{"compound": "La2Cu4ZnSn", "space_group": "P-3m1", "method": "r2SCAN", "n(La 5d) per atom summed over filled states": 2.5, "occupied La 5d band center relative to the Fermi level [eV]": -2.06, "n(La 4f) per atom summed over filled states": 0.2, "occupied La 4f band center relative to the Fermi level [eV]": -1.82, "n(Cu 3d) per atom summed over filled states": 9.7, "occupied Cu 3d band center relative to the Fermi level [eV]": -3.18}
{"compound": "Na2ZnB6O11", "space_group": "C2/c", "method": "r2SCAN", "single-crystal elastic constant C46 [GPa]": -4.5}
{"compound": "tetragonal Zr2Ag2GeSiAs2", "space_group": "P-4m2", "method": "r2SCAN", "product of resistivity and electron mean free path along the least favourable axis [×10⁻¹⁶ Ω m²]": 91.8}
{"compound": "orthorhombic Mg8AuGa2", "space_group": "Immm", "method": "r2SCAN", "σ_abs/V for a small spherical nanoparticle in water at λ = 400–700 nm [μm²/μm³]": 8.1, "σ_abs/V for a small spherical nanoparticle in water at λ = 700–1350 nm [μm²/μm³]": 3.3}
{"compound": "hexagonal La10Ge3Bi3", "space_group": "P-62m", "method": "r2SCAN", "electron population outside the atomic regions per formula unit": 0.43}
{"compound": "SrLa3Ge8", "space_group": "P-4m2", "method": "r2SCAN", "Drude plasma frequency [eV]": 3.38, "RMS Fermi velocity [×10⁵ m/s]": 4.73, "interconnect figure of merit ρλ [×10⁻¹⁶ Ω m²]": 22.1, "lowest plasma frequency ωp [eV]": 3.17, "maximum Drude plasma frequency [eV]": 3.76, "ρ0λ along the best axis [×10⁻¹⁶ Ω m²]": 19.4}
{"compound": "orthorhombic VCr14Mn", "space_group": "Cmmm", "method": "r2SCAN", "electric field gradient (EFG) Vzz at vanadium nuclei [×10²¹ V/m²]": 1.46, "quadrupole asymmetry parameter for vanadium": 0.22, "absolute value of the nuclear quadrupole coupling constant of vanadium [MHz]": 1.84, "frequency of the uppermost V NQR line [MHz]": 0.392, "electric field gradient (EFG) Vzz at manganese nuclei [×10²¹ V/m²]": -1.40, "quadrupole asymmetry parameter for manganese": 0.28}
{"compound": "tetragonal Y2MnGa8", "space_group": "P4/mmm", "method": "r2SCAN", "density of electronic states at εF [per eV per atom]": 0.32}